Q: What does DFT (r2SCAN) give for PtAl2 (space group Fm-3m) (fluorite-type structure, under a constant hydrostatic pressure of 8 GPa, in tension along [111], other stresses relaxed, stress and strain counted from the hydrostatic state) (remark: past the first instability in r2SCAN)?
A: The strain enthalpy (at 37.5% tensile strain) is 525.2 meV/atom.